Simulation summary

Task: estimate the HSE06 result for ScY2LuCl6 (No. 8).
Answer: theoretical bandgap energy 1.3 eV

Task: estimate the linear response in PBEsol result for In5PtNi2 (No. 166).
Answer: electron-phonon interaction constant λ 0.24

Task: estimate the isotropic Eliashberg theory in PBEsol result for Hg4Rh (No. 229).
Answer: superconducting Tc within the isotropic approximation to Eliashberg theory 1.6 K

Task: estimate the HSE06+D3 result for B3N3H2 (Pm).
Answer: formation enthalpy -0.9 eV/atom